DFT results

intermetallic MgCrAu₁₄ in P4/mmm, #123 / DFT (r2SCAN) / DOS(E_F) 0.30 per eV per atom